Computed values

At the r2SCAN+rVV10 with HSE06 band edges level, manganese incorporated on the gallium sublattice in Ga₂Te₃ (Cc) (site 4a at 0 0.09 0, in the growth that favours it most) (remark: further charges may be stable) shows a ΔE_f(q = 0) with the Fermi energy at the VBM of 0.78 eV and a ΔE_f(q = -1) with the Fermi energy at the VBM of 0.78 eV.
According to r2SCAN + SOC, ZnV₂ (P2₁/m) has a magnetocrystalline anisotropy constant of 0.085 MJ/m³, an E_MCA of 0.022 meV per magnetic atom, a μ₀H_a of 0.62 T, a magnetic hardness parameter κ of 0.95 and a theoretical (BH)_max of 24 kJ/m³.
According to r2SCAN + SOC, Cr2RuRh9 (P4/mmm) has a Cr orbital moment for magnetization along the c axis of 0.007 μ_B and a Cr orbital magnetic moment (spin quantization axis along a) of 0.006 μ_B.
At the DFT-r2SCAN level, La2MgAl2 (P4/mbm) shows an electric field gradient V_zz at La of 8.18 ×10²¹ V/m², a η of the EFG at La of 0.15, a modulus of the lanthanum nuclear quadrupole coupling e²Qq/h of 40.7 MHz, a maximum lanthanum nuclear quadrupole resonance (NQR) frequency of 8.71 MHz, an electric field gradient V_zz at Mg of 1.49 ×10²¹ V/m² and a η of the EFG at Mg of 0.00.
According to r2SCAN with HSE06 band edges, an aluminum interstitial in Al₂GaP₃ (Cc) (remark: further charges may be stable) has an ε(3+/+) − E_v of 0.78 eV and an E_c − ε(3+/+) of 1.51 eV.
According to HSE06 + SOC, holes in Ga2TeSe4 (I4/m) has an absolute Seebeck coefficient S(T = 600 K) at doping level N = 1e+18 cm⁻³ of 704 μV K⁻¹, an absolute Seebeck coefficient S(T = 600 K) at doping level N = 1e+19 cm⁻³ of 506 μV K⁻¹, an absolute Seebeck coefficient S(T = 600 K) at doping level N = 1e+20 cm⁻³ of 313 μV K⁻¹ and an absolute Seebeck coefficient S(T = 600 K) at doping level N = 1e+21 cm⁻³ of 150 μV K⁻¹.
According to GW (G0W0 from r2SCAN), CdCu₂SiS₄ (Pmn2₁) has a calculated smallest direct gap of 2.35 eV, a calculated band gap in the presence of spin-orbit coupling of 2.34 eV and a calculated direct band gap with SOC of 2.34 eV. In the lab, CdCu2SiS4 (Pmn21) shows a band gap of 2.45 eV (orthorhombic).
According to DFT-r2SCAN, ZnPtMg₃ (Pmmn) has an electric field gradient V_zz at Pt of 12.2 ×10²¹ V/m² and a η of the EFG at Pt of 0.82.
At the r2SCAN + SOC level, Pd₄NiCo (Cmmm) shows a magnetocrystalline anisotropy constant of 0.37 MJ/m³, an E_MCA of 0.096 meV per magnetic atom, a μ₀H_a of 1.6 T, a magnetic hardness parameter κ of 1.15 and a theoretical (BH)_max of 70 kJ/m³.
According to DFT-r2SCAN, AgLuSe₂ (P2₁2₁2₁) has a root-mean-square displacement of Ag along one axis at 298 K of 0.171 Å, a root-mean-square displacement of Lu along one axis at 298 K of 0.098 Å and a root-mean-square displacement of Se along one axis at 298 K of 0.100 Å.
At the r2SCAN + SOC level, Rh₄Ni₃V₂ (C2/m) shows a magnetocrystalline anisotropy constant of 0.14 MJ/m³ and an E_MCA of 0.020 meV per magnetic atom.
According to DFT-r2SCAN, In₂Pt (C2/m) has an electric field gradient V_zz at Pt of -18.4 ×10²¹ V/m² and a η of the EFG at Pt of 0.66.
According to DFT-r2SCAN, the 197Au Mössbauer parameters of AuYSi₂ (Cmcm) has a nuclear quadrupole splitting of Au of -1.00 mm/s, an electric field gradient V_zz at Au of -8.79 ×10²¹ V/m² and a η of the EFG at Au of 0.67.
At the r2SCAN + SOC level, BiPt₅Mn (P4/mmm) shows a magnetocrystalline anisotropy constant of -0.23 MJ/m³ and an E_MCA of -0.18 meV per magnetic atom.
At the DFT-r2SCAN level, the 197Au Mössbauer parameters of AuRhTi₆ (Pm-3) shows a nuclear quadrupole splitting of Au of 0.10 mm/s, an electric field gradient V_zz at Au of 0.95 ×10²¹ V/m² and a η of the EFG at Au of 0.42.
According to r2SCAN with HSE06 band edges, interstitial O in YSc3O6 (Ia-3) (in the growth that favours it most) has a ΔE_f(q = +2) with the Fermi energy at the VBM of 1.07 eV.